Calculated properties

orthorhombic AlIn$_4$P$_4$As (space group Imm2) by SCAN -> calculated smallest direct gap 1.125 eV
BaTiO3 (space group Cmcm), at 4 GPa by GGA-PBEsol -> calculated band gap 1.84 eV [lab value: BaTiO3 (perovskite, P4mm) at ambient pressure: band gap = 3.3 eV (approximate)]